Computed values

We ran r2SCAN with a full core hole on an O atom (neighbours Ga at 1.84 Å (which has 4 O), Ga at 1.86 Å (4 O), Ga at 1.94 Å (3 O); 3.18 Å from the defect) at an O vacancy (charge 0; the missing O was bonded to 2 Ga and 1 Zn; nearest metals Zn at 1.6 Å, Ga at 1.6 Å, Ga at 2.7 Å, Zn at 3.7 Å and Ga at 3.7 Å) in amorphous Ga-Zn oxide (Ga:Zn = 1:1) (remark: such values missed their lab check; a learned potential made the glass) and found that its oxygen K-edge absorption threshold shift ΔE relative to the same atom in the absence of the defect is -0.38 eV and its O K-edge NEXAFS centroid shift referenced to the same atom without the defect is 0.02 eV. When an O atom (of a hydroxyl; neighbours Ga at 1.89 Å (which has 5 O), In at 2.10 Å (6 O), Zn at 2.27 Å (5 O); H at 0.990 Å; 0.99 Å from the defect) at interstitial H (charge +1; as a hydroxyl; nearest metals Ga at 2.4 Å, Ga at 2.5 Å, Ga at 2.6 Å, In at 2.8 Å and Zn at 2.8 Å) in amorphous In-Ga-Zn oxide (In:Ga:Zn = 2:3:1) is calculated with r2SCAN with a full core hole (remark: such values missed their lab check; a learned potential made the glass), the oxygen K-edge absorption threshold shift ΔE relative to the same atom in the absence of the defect is 1.38 eV and the O K-edge NEXAFS centroid shift referenced to the same atom without the defect is 1.08 eV. We ran r2SCAN with a full core hole on an O atom (neighbours Ga at 1.84 Å (which has 4 O), Ga at 1.88 Å (4 O), Ga at 1.92 Å (5 O); 1.85 Å from the defect) at an O vacancy (charge +2; the missing O was bonded to 2 Ga and 1 Zn; nearest metals Ga at 1.9 Å, Ga at 2.2 Å, Zn at 2.5 Å, Ga at 3.4 Å and Ga at 3.5 Å) in amorphous Ga-Zn-O with Ga:Zn = 2:1 (remark: such values missed their lab check; a learned potential made the glass) and found that its oxygen K-edge absorption threshold shift ΔE relative to the same atom in the absence of the defect is 0.34 eV and its O K-edge NEXAFS centroid shift referenced to the same atom without the defect is -0.12 eV. When an O atom (neighbours In at 2.04 Å (which has 5 O), In at 2.06 Å (6 O), In at 2.10 Å (5 O); 2.69 Å from the defect) at an O vacancy (charge 0; the missing O was bonded to 3 In and 1 Ga; nearest metals In at 1.7 Å, Ga at 1.8 Å, In at 2.2 Å, In at 2.6 Å and Ga at 3.0 Å) in amorphous In-Ga oxide (In:Ga = 1:1) is calculated with r2SCAN with a full core hole (remark: such values missed their lab check; a learned potential made the glass), the oxygen K-edge absorption threshold shift ΔE relative to the same atom in the absence of the defect is -0.28 eV and the O K-edge NEXAFS centroid shift referenced to the same atom without the defect is 0.24 eV. When an O atom (of a hydroxyl; neighbours Ga at 1.87 Å (which has 4 O), Ga at 2.20 Å (5 O), Ga at 2.31 Å (5 O); H at 1.008 Å; 1.01 Å from the defect) at interstitial H (charge +1; as a hydroxyl; nearest metals Ga at 2.2 Å, Ga at 2.4 Å, Ga at 2.7 Å, Ga at 2.7 Å and Ga at 2.8 Å) in amorphous In-Ga-O with In:Ga = 1:2 is calculated with LAK with a full core hole on r2SCAN geometries (remark: such values missed their lab check; a learned potential made the glass; includes a lasting rearrangement of the glass), the oxygen K-edge absorption threshold shift ΔE relative to the same atom in the absence of the defect is 1.34 eV and the O K-edge NEXAFS centroid shift referenced to the same atom without the defect is 0.85 eV. We ran r2SCAN with half a core hole on an O atom (neighbours Zn at 1.90 Å (which has 4 O), Zn at 1.91 Å (4 O), Zn at 1.92 Å (4 O); 2.16 Å from the defect) at an O vacancy (charge 0; the missing O was bonded to 2 In and 2 Zn; nearest metals Zn at 2.1 Å, Zn at 2.2 Å, In at 2.3 Å, In at 2.6 Å and Zn at 3.3 Å) in amorphous In-Zn-O with In:Zn = 1:2 (remark: such values missed their lab check; a learned potential made the glass) and found that its oxygen K-edge absorption threshold shift ΔE relative to the same atom in the absence of the defect is -0.71 eV and its O K-edge NEXAFS centroid shift referenced to the same atom without the defect is -0.15 eV. When an O atom (neighbours Ga at 1.87 Å (which has 4 O), Zn at 1.89 Å (3 O), Zn at 2.06 Å (4 O), Zn at 2.12 Å (4 O); 3.26 Å from the defect) at an O vacancy (charge +2; the missing O was bonded to 2 Ga and 2 Zn; nearest metals Zn at 1.8 Å, Zn at 2.5 Å, Ga at 2.5 Å, Ga at 2.6 Å and Zn at 3.5 Å) in amorphous InGaZnO4 of low density (5.24 g/cm³) is calculated with LAK with a full core hole on r2SCAN geometries (remark: such values missed their lab check; a learned potential made the glass; includes a lasting rearrangement of the glass), the oxygen K-edge absorption threshold shift ΔE relative to the same atom in the absence of the defect is -0.11 eV and the O K-edge NEXAFS centroid shift referenced to the same atom without the defect is 0.41 eV. When an O atom (neighbours Ga at 1.85 Å (which has 4 O), Ga at 1.88 Å (4 O), Ga at 1.93 Å (4 O); 2.43 Å from the defect) at an O vacancy (charge +2; the missing O was bonded to 3 Ga; nearest metals Ga at 2.0 Å, Ga at 2.1 Å, Ga at 2.7 Å, Ga at 2.7 Å and Zn at 3.2 Å) in amorphous Ga-Zn-O with Ga:Zn = 5:1 is calculated with LAK with a full core hole on r2SCAN geometries (remark: such values missed their lab check; a learned potential made the glass), the oxygen K-edge absorption threshold shift ΔE relative to the same atom in the absence of the defect is 0.10 eV and the O K-edge NEXAFS centroid shift referenced to the same atom without the defect is -0.12 eV. When an O atom (neighbours Ga at 1.86 Å (which has 4 O), Zn at 1.93 Å (4 O), In at 2.13 Å (3 O); 2.64 Å from the defect) at an O vacancy (charge 0; the missing O was bonded to 1 In and 2 Zn; nearest metals Zn at 1.6 Å, Zn at 1.7 Å, In at 1.8 Å, Zn at 2.8 Å and In at 3.0 Å) in amorphous multicomponent oxide with In, Ga and Zn cations in a mole ratio of 1:1:4 is calculated with LAK with a full core hole on r2SCAN geometries (remark: such values missed their lab check; a learned potential made the glass), the oxygen K-edge absorption threshold shift ΔE relative to the same atom in the absence of the defect is -0.16 eV and the O K-edge NEXAFS centroid shift referenced to the same atom without the defect is -0.09 eV. When an O atom (of a hydroxyl; neighbours In at 2.12 Å (which has 4 O), In at 2.32 Å (5 O), In at 2.60 Å (6 O); H at 0.973 Å; 0.97 Å from the defect) at interstitial H (charge +1; as a hydroxyl; nearest metals In at 2.5 Å, In at 2.7 Å, In at 2.8 Å, Zn at 2.9 Å and Zn at 3.1 Å) in amorphous multicomponent oxide with In, Ga and Zn cations in a mole ratio of 2:1:3 is calculated with LAK with a full core hole on r2SCAN geometries (remark: such values missed their lab check; a learned potential made the glass), the oxygen K-edge absorption threshold shift ΔE relative to the same atom in the absence of the defect is 2.28 eV and the O K-edge NEXAFS centroid shift referenced to the same atom without the defect is 0.89 eV. We ran r2SCAN with half a core hole on an O atom (of a hydroxyl; neighbours Zn at 2.06 Å (which has 4 O), In at 2.23 Å (6 O), In at 2.31 Å (6 O); H at 0.980 Å; 0.98 Å from the defect) at interstitial H (charge +1; as a hydroxyl; nearest metals In at 2.6 Å, Zn at 2.6 Å, In at 2.7 Å, In at 3.1 Å and In at 3.2 Å) in amorphous In-Zn oxide (In:Zn = 2:1) (remark: such values missed their lab check; a learned potential made the glass; includes a lasting rearrangement of the glass) and found that its oxygen K-edge absorption threshold shift ΔE relative to the same atom in the absence of the defect is 1.95 eV and its O K-edge NEXAFS centroid shift referenced to the same atom without the defect is 1.60 eV. When an O atom (of a hydroxyl; neighbours Zn at 2.14 Å (which has 5 O), In at 2.18 Å (5 O), In at 2.36 Å (6 O), In at 2.50 Å (6 O); H at 0.978 Å; 0.98 Å from the defect) at interstitial H (charge +1; as a hydroxyl; nearest metals In at 2.3 Å, In at 2.5 Å, In at 2.6 Å, Zn at 2.7 Å and In at 2.8 Å) in amorphous multicomponent oxide with In, Ga and Zn cations in a mole ratio of 3:2:1 is calculated with r2SCAN with a full core hole (remark: such values missed their lab check; a learned potential made the glass), the oxygen K-edge absorption threshold shift ΔE relative to the same atom in the absence of the defect is 1.96 eV and the O K-edge NEXAFS centroid shift referenced to the same atom without the defect is 0.91 eV. When an O atom (of a hydroxyl; neighbours Ga at 1.97 Å (which has 5 O), In at 2.13 Å (4 O), In at 2.60 Å (6 O); H at 0.988 Å; 0.99 Å from the defect) at interstitial H (charge +1; as a hydroxyl; nearest metals Ga at 2.5 Å, In at 2.6 Å, In at 2.9 Å, In at 3.0 Å and In at 3.1 Å) in amorphous In-Ga oxide (In:Ga = 3:1) is calculated with r2SCAN with half a core hole (remark: such values missed their lab check; a learned potential made the glass), the oxygen K-edge absorption threshold shift ΔE relative to the same atom in the absence of the defect is 2.19 eV and the O K-edge NEXAFS centroid shift referenced to the same atom without the defect is 1.38 eV. We ran r2SCAN with half a core hole on an O atom (of a hydroxyl; neighbours In at 2.13 Å (which has 6 O), In at 2.29 Å (6 O), In at 2.31 Å (5 O); H at 0.989 Å; 0.99 Å from the defect) at interstitial H (charge +1; as a hydroxyl; nearest metals In at 2.3 Å, In at 2.6 Å, In at 2.7 Å, In at 2.7 Å and Ga at 3.0 Å) in amorphous In-Ga-O with In:Ga = 2:1 (remark: such values missed their lab check; a learned potential made the glass) and found that its oxygen K-edge absorption threshold shift ΔE relative to the same atom in the absence of the defect is 1.56 eV and its O K-edge NEXAFS centroid shift referenced to the same atom without the defect is 1.18 eV.